Calculated properties

We ran B2GP-PLYP-D3(BJ)//ωB97X-D3(BJ) on the gas-phase dissociative ionization e⁻ + SnH(OMe)3 → Sn(OMe)3⁺ + H + 2 e⁻ (remark: not checked against measurements) and found that its thermochemical threshold energy at 0 K is 10.42 eV.

When the gas-phase dissociative ionization e⁻ + GaMe3(NH3) → GaMe3 + NH3⁺ + 2 e⁻ is calculated with B2GP-PLYP-D3(BJ)//ωB97X-D3(BJ) (remark: not checked against measurements), the thermochemical threshold energy at 0 K is 10.73 eV.

We ran ωB97M-V//ωB97X-D3(BJ) on the gas-phase electron-impact dissociative ionization YI2(OH) + e⁻ → I⁺ + YI(OH) + 2e⁻ (remark: not checked against measurements; includes a large, rough spin-orbit shift) and found that its thermochemical threshold energy at 0 K is 14.21 eV.

We ran B2GP-PLYP-D3(BJ)//ωB97X-D3(BJ) on the gas-phase ion-pair formation e⁻ + MoCp(allyl)(CO)2 → MoCp(CO)2⁺ + allyl⁻ + e⁻ (remark: not checked against measurements; a ground state's spin is unsure) and found that its thermochemical threshold energy at 0 K is 10.26 eV.